First-principles data

r2SCAN+rVV10 predicts that monolayer MoSe2 on Zn(10-10) has a change of vacuum level on adding the sheet of 0.122 eV.